Computed values

rock-salt CaS (Fm-3m) | r2SCAN | bulk modulus B_0: 61 GPa; vs measured: bulk modulus = 64 GPa
Zn16AsS15 (I-43m) | r2SCAN | bulk modulus B_0: 77 GPa
Ga27BiAs26 (F-43m) | PBEsol | bulk modulus B_0: 68 GPa
Cu26Sb (Fm-3m) | r2SCAN | bulk modulus B_0: 154 GPa